| Formula | Theory | Remark | Metal–substrate distance [Å] |
|---|---|---|---|
| Li2O (111) covered by Zn (0001) | r2SCAN+rVV10 | - | 2.48 |
| Sb(0001) on ZrO2(111) (baddeleyite structure) | r2SCAN+rVV10 | - | 2.56 |
| β-gallia-structured Ga2O3 (010) covered by Al (111) | r2SCAN+rVV10 | - | 1.93 |
| Co(0001) on B-ended VB2(0001) (aluminium diboride structure) | r2SCAN+rVV10 | - | 1.68 |
| anatase-structured TiO2 (001) covered by Ag (111) | r2SCAN+rVV10 | - | 2.34 |
| Au(111) on YAlO3(100) (orthorhombic perovskite structure) | r2SCAN+rVV10 | - | 2.25 |
| YF3 (010) covered by Au (111) | r2SCAN+rVV10 | - | 2.77 |
| W-terminated WC (0001) covered by Al (111) | r2SCAN+rVV10 | - | 2.25 |
| ZnWO4 (010) covered by Cr (110) | r2SCAN+rVV10 | - | 1.27 |
| C49-structured TiSi2 (111) covered by Ni (111) | r2SCAN+rVV10 | - | 0.99 |
| AlN (10−10) covered by Ru (0001) | r2SCAN+rVV10 | - | 2.10 |
| NbN (001) covered by Al (001) | r2SCAN+rVV10 | - | 2.31 |
| Cd(0001) on CeO2(111) (fluorite structure) | r2SCAN+rVV10 | - | 2.51 |
| HfGeO4 (112) covered by CuAu (101) | r2SCAN+rVV10 | - | 1.80 |
| TiN(001) on TiO2-ended BaTiO3(001) (cubic perovskite structure) | r2SCAN+rVV10 | - | 1.86 |
| quartz-structured GeO2 (0001) covered by Ir (111) | r2SCAN+rVV10 | - | 2.98 |
| MgWO4 (010) covered by Sb (0001) | r2SCAN+rVV10 | - | 2.87 |
| AlF3 (01−12) covered by CuZn (110) | r2SCAN+rVV10 | - | 2.23 |
| BaWO4 (001) covered by Rh (111) | r2SCAN+rVV10 | - | 2.13 |
| Zr-terminated CaZrO3 (010) covered by Pd (001) | r2SCAN+rVV10 | - | 2.10 |
| Al3Sc(111) on AlN(10−10) (wurtzite structure) | r2SCAN+rVV10 | - | 2.17 |
| baddeleyite-structured HfO2 (−111) covered by NiAl (110) | r2SCAN+rVV10 | - | 1.63 |
| Y2Si2O7 (110) covered by Ir (001) | r2SCAN+rVV10 | - | 2.06 |
| B-terminated Mo2B (001) covered by Ni (111) | r2SCAN+rVV10 | - | 1.43 |
| polar orthorhombic hafnia-structured ZrO2 (210) covered by W (110) | r2SCAN+rVV10 | - | 1.88 |
| HfGeO4 (001) covered by Cu (001) | r2SCAN+rVV10 | - | 1.50 |
| Sc2O3 (110) covered by Bi (0001) | r2SCAN+rVV10 | - | 2.55 |
| ReO3 (110) covered by Ag (001) | r2SCAN+rVV10 | - | 1.76 |
| Os(0001) on ZnWO4(010) (wolframite structure) | r2SCAN+rVV10 | - | 2.03 |
| WO3 (001) covered by Rh (111) | r2SCAN+rVV10 | - | 1.95 |
| YAlO3 (100) covered by Rh (111) | r2SCAN+rVV10 | - | 2.06 |
| Hf(0001) on YVO4(110) (zircon structure) | r2SCAN+rVV10 | the interface didn't stay intact | 0.89 |